Calculated properties

[DFT (r2SCAN)] cubic calcium fluoride, Agᵢ center, at the lowest point of the migration energy curve (remark: not checked against measurements): relaxation volume (charge 0) = 24.6 Å³
[DFT (r2SCAN)] low quartz (silicon dioxide), Au_{Si} center, ground-state structure at each charge state q (remark: not checked against measurements): relaxation volume (charge +1, Fermi level at the valence band top) = 20.3 Å³, relaxation volume (charge +1, Fermi level at the conduction band bottom) = 35.2 Å³
[DFT (r2SCAN)] monoclinic ZrO2 (space group P21/c), Nb on Zr's site next to Sc on Zr's site, in its lowest form at each charge (remark: not checked against measurements): relaxation volume (charge -1, Fermi level at the valence band top) = -1.1 Å³, relaxation volume (charge -1, Fermi level at the conduction band bottom) = -1.2 Å³
[DFT (r2SCAN)] tetragonal TiAlN₂ (space group I4₁/amd), bound Br–vacancy pair, with the vacancy on the N site,, Br surrounded by 3 Al, 3 Ti and 10 N (remark: rough, from a coarse k-mesh): relaxation volume = 17.0 Å³
[DFT (r2SCAN)] cubic diamond (carbon), Vac_{C}-In_{C} pair, at the lowest point of the migration energy curve (remark: depends on the cell's size; this method missed its lab check): relaxation volume (charge -2, Fermi level at the valence band top) = 11.2 Å³, relaxation volume (charge -2, Fermi level at the conduction band bottom) = 9.6 Å³
[DD-r2SCAN] CuAu-I ordered InGaAs2 (space group P-4m2), Au on Ga's site, an ordered alloy, in its lowest form at each charge (remark: not checked against measurements): relaxation volume (charge -1, Fermi level at the valence band top) = 3.8 Å³, relaxation volume (charge -1, Fermi level at the conduction band bottom) = -12.1 Å³, slope of the formation energy with tensile biaxial strain in the (001) plane (charge -1, Fermi level at the valence band top) = -54 meV/%, slope of the formation energy with tensile strain under uniaxial stress along [100] of the tetragonal cell (charge -1, Fermi level at the valence band top) = -26 meV/%
[DFT (r2SCAN)] BN (space group F-43m), interstitial Ag, in the lowest form on its migration path (remark: not checked against measurements): relaxation volume (charge 0) = 24.7 Å³
[DFT (r2SCAN)] zinc-blende aluminum arsenide, Agᵢ center, at the lowest point of the migration energy curve (remark: a rival form or path lies close; not checked against measurements): relaxation volume (charge +1, Fermi level at the valence band top) = 13.8 Å³, relaxation volume (charge +1, Fermi level at the conduction band bottom) = 10.7 Å³
[hybrid DFT (HSE06)] C-type scandia, N_{O}-Mg_{Sc} pair, ground-state structure at each charge state q (remark: not checked against measurements): relaxation volume (charge +2, Fermi level at the valence band top) = 5.5 Å³, relaxation volume (charge +2, Fermi level at the conduction band bottom) = 8.1 Å³
[DD-r2SCAN] zinc-blende ZnS, Ag_{Zn} center, ground-state structure at each charge state q (remark: not checked against measurements): relaxation volume (charge +1, Fermi level at the valence band top) = 8.1 Å³, relaxation volume (charge +1, Fermi level at the conduction band bottom) = 18.0 Å³, slope of the formation energy with tensile biaxial strain in the (001) plane (charge +1, Fermi level at the valence band top, minimum over orientations) = -61 meV/%, slope of the formation energy with tensile biaxial strain in the (001) plane (charge +1, Fermi level at the valence band top, maximum over orientations) = -18 meV/%, slope of the formation energy with tensile strain under uniaxial stress along [110] (charge +1, Fermi level at the valence band top, minimum over orientations) = -59 meV/%, slope of the formation energy with tensile strain under uniaxial stress along [110] (charge +1, Fermi level at the valence band top, maximum over orientations) = -4 meV/%
[hybrid DFT (HSE06)] β-gallium(III) oxide, Zn_{Ga}-N_{O} pair, ground-state structure at each charge state q (remark: the pair may not be bound; not checked against measurements): relaxation volume (charge -2, Fermi level at the valence band top) = 9.1 Å³, relaxation volume (charge -2, Fermi level at the conduction band bottom) = -5.8 Å³, slope of the formation energy with tensile biaxial strain in the (001) plane (charge -2, Fermi level at the valence band top) = -161 meV/%, slope of the formation energy with tensile strain under uniaxial stress along [100] (charge -2, Fermi level at the valence band top) = -45 meV/%
[DD-r2SCAN] wurtzite zinc(II) oxide, Te_{O} center, ground-state structure at each charge state q (remark: not checked against measurements): relaxation volume (charge 0) = 21.1 Å³, slope of the formation energy with tensile biaxial strain in the (001) plane (charge 0) = -203 meV/%, slope of the formation energy with tensile strain under uniaxial stress along [100] (charge 0) = -56 meV/%
[hybrid DFT (HSE06)] monoclinic hafnia, N_{O}-N_{O} pair, ground-state structure at each charge state q (remark: an unsure charge correction; not checked against measurements): relaxation volume (charge +4, Fermi level at the valence band top) = 9.2 Å³, relaxation volume (charge +4, Fermi level at the conduction band bottom) = 9.4 Å³
[r2SCAN (VASP)] Ag (space group Fm-3m), Ca on Ag's site at the coherent twin boundary on (111): relaxation volume (far from the fault) = 5.4 Å³
[DFT (r2SCAN)] 4H-silicon carbide, Sc_{Si}-B_{Si} pair, ground-state structure at each charge state q (remark: the pair may not be bound; not checked against measurements): relaxation volume (charge -2, Fermi level at the valence band top) = 3.7 Å³, relaxation volume (charge -2, Fermi level at the conduction band bottom) = 3.0 Å³, slope of the formation energy with tensile biaxial strain in the (001) plane (charge -2, Fermi level at the valence band top) = -100 meV/%, slope of the formation energy with tensile strain under uniaxial stress along [100] (charge -2, Fermi level at the valence band top, minimum over orientations) = -45 meV/%, slope of the formation energy with tensile strain under uniaxial stress along [100] (charge -2, Fermi level at the valence band top, maximum over orientations) = -30 meV/%
[DD-r2SCAN] hexagonal gallium(III) nitride, Fᵢ-Sc_{Ga} pair, ground-state structure at each charge state q (remark: not checked against measurements): relaxation volume (charge -1, Fermi level at the valence band top) = 13.4 Å³, relaxation volume (charge -1, Fermi level at the conduction band bottom) = 7.4 Å³, slope of the formation energy with tensile biaxial strain in the (001) plane (charge -1, Fermi level at the valence band top) = -265 meV/%, slope of the formation energy with tensile strain under uniaxial stress along [100] (charge -1, Fermi level at the valence band top, minimum over orientations) = -92 meV/%, slope of the formation energy with tensile strain under uniaxial stress along [100] (charge -1, Fermi level at the valence band top, maximum over orientations) = -82 meV/%
[DFT (r2SCAN)] α-beryllia, Znᵢ center, at the lowest point of the migration energy curve (remark: a rival form or path lies close; not checked against measurements): relaxation volume (charge 0) = 21.1 Å³
[hybrid DFT (HSE06)] cuprite copper(I) oxide, Zn_{Cu}-Zn_{Cu} pair, ground-state structure at each charge state q (remark: not checked against measurements): relaxation volume (charge +1, Fermi level at the valence band top) = 6.3 Å³, relaxation volume (charge +1, Fermi level at the conduction band bottom) = 10.1 Å³
[DFT (r2SCAN)] α-Al2O3 (space group R-3c), Ga on Al's site next to interstitial O, in its lowest form at each charge (remark: not checked against measurements): relaxation volume (charge +1, Fermi level at the valence band top) = 12.6 Å³, relaxation volume (charge +1, Fermi level at the conduction band bottom) = 20.5 Å³
[HSEsol] zinc-blende gallium antimonide, Ga_{Sb} center, ground-state structure at each charge state q (remark: not checked against measurements): relaxation volume (charge -2, Fermi level at the valence band top) = -8.1 Å³, relaxation volume (charge -2, Fermi level at the conduction band bottom) = -53.8 Å³, slope of the formation energy with tensile biaxial strain in the (001) plane (charge -2, Fermi level at the valence band top) = 33 meV/%, slope of the formation energy with tensile strain under uniaxial stress along [110] (charge -2, Fermi level at the valence band top) = 16 meV/%
[DFT (r2SCAN)] zinc-blende ZnTe, Hᵢ-P_{Te} pair, ground-state structure at each charge state q (remark: the pair may not be bound; not checked against measurements): relaxation volume (charge -2, Fermi level at the valence band top) = -13.6 Å³, relaxation volume (charge -2, Fermi level at the conduction band bottom) = -46.0 Å³, slope of the formation energy with tensile biaxial strain in the (001) plane (charge -2, Fermi level at the valence band top, minimum over orientations) = 22 meV/%, slope of the formation energy with tensile biaxial strain in the (001) plane (charge -2, Fermi level at the valence band top, maximum over orientations) = 52 meV/%, slope of the formation energy with tensile strain under uniaxial stress along [110] (charge -2, Fermi level at the valence band top, minimum over orientations) = 7 meV/%, slope of the formation energy with tensile strain under uniaxial stress along [110] (charge -2, Fermi level at the valence band top, maximum over orientations) = 32 meV/%
[DFT (r2SCAN)] c-silicon, Clᵢ-Bi_{Si} pair, ground-state structure at each charge state q: relaxation volume (charge 0) = 33.2 Å³, slope of the formation energy with tensile biaxial strain in the (001) plane (charge 0, minimum over orientations) = -266 meV/%, slope of the formation energy with tensile biaxial strain in the (001) plane (charge 0, maximum over orientations) = -233 meV/%, slope of the formation energy with tensile strain under uniaxial stress along [110] (charge 0, minimum over orientations) = -174 meV/%, slope of the formation energy with tensile strain under uniaxial stress along [110] (charge 0, maximum over orientations) = -66 meV/%
[DFT (r2SCAN)] cubic IrAl (space group Pm3̄m), Iᵢ migration, I adjacent to 3 Al and 5 Ir at the highest saddle of the three-dimensional diffusion path, with host Al shifted out of lattice positions (remark: the real crystal is probably full of vacancies, unlike this ideal one; rough, from a coarse k-mesh): relaxation volume = 43.8 Å³
[DD-r2SCAN] zinc-blende cadmium telluride (space group F4̄3m), Ge_{Cd} center, ground-state structure at each charge state q (remark: not checked against measurements): relaxation volume (charge +1, Fermi level at the valence band top) = 3.3 Å³, relaxation volume (charge +1, Fermi level at the conduction band bottom) = 16.7 Å³, slope of the formation energy with tensile biaxial strain in the (001) plane (charge +1, Fermi level at the valence band top) = -6 meV/%, slope of the formation energy with tensile strain under uniaxial stress along [110] (charge +1, Fermi level at the valence band top) = -3 meV/%